r²SCAN+rVV10 run on Ti-doped polar orthorhombic HfO2 (Pca2₁) with Ti on 6.25% of cation sites, (001) film, biaxial strain ε = 0%, one Hf30Ti2O64 quasirandom cell, lowest-lying unconstrained +P to −P path found, 32 f.u. (remark: not checked against measurements) finished: switching barrier = 36.0 meV per formula unit
r²SCAN+rVV10 run on Ti-doped polar orthorhombic Hf0.75Zr0.25O2 (Pca2₁) with Ti on 3.12% of cation sites, zero stress, single Hf23Zr8TiO64 SQS, homogeneous polarization switching via the tetragonal phase (remark: not checked against measurements) finished: switching barrier = 65.8 meV per formula unit, energy of the reversed state relative to the start, with the dopants left in place = -0.7 meV per formula unit, spontaneous polarization (half the charge switched along c) = 53.7 μC/cm²
HSE06 on r²SCAN+rVV10 geometries run on Zn/Si co-substituted wurtzite AlN with cation-site fractions of 16.7% Zn and 16.7% Si, biaxially strained (-3%) (0001) film, single Al32Zn8Si8N48 SQS, coherent polarization reversal through the layered hexagonal phase (remark: not checked against measurements) finished: switching barrier = 687.3 meV per formula unit
r²SCAN run on polar orthorhombic (Pca21) HfO2 with Ti on 12.5% of the cation sites, (111) film at -2% biaxial strain, one quasi-random Hf28Ti4O64 cell, lowest unconstrained path found for polarization reversal in 32 formula units (remark: not checked against measurements) finished: switching barrier = 22.9 meV per formula unit